## rhombohedral Mo2Si3C5 [R3m, #160], biaxially strained by -1% in the (0001) plane
r2SCAN meta-GGA results
remark: without LO-TO splitting
highest-frequency Γ mode without LO–TO splitting: 853 1/cm

## orthorhombic Ca2GeSi [Amm2, #38]
r2SCAN-L results
ΔEf: -0.6 eV atom⁻¹